DFT results

With rVV10, we obtain for TaNb3Se8 (R-3m) an elastic constant C33 of 54.56 GPa, an elastic constant C44 of 5.70 GPa, a highest zone-centre vibration of the computed cell of 284.0 cm⁻¹, an energy of mixing from TaSe2 and NbSe2 in the R-3m structure of -1.404 meV/atom and a Poisson's ratio (Hill average) of 0.298.
Calculations on the Pt-Zn-Ga compound Pt3ZnGa2 (P4/mmm) with PBEsol yield an elastic constant C33 of 358.0 GPa, an elastic constant C44 of 32.81 GPa and a Poisson's ratio (Hill average) of 0.440.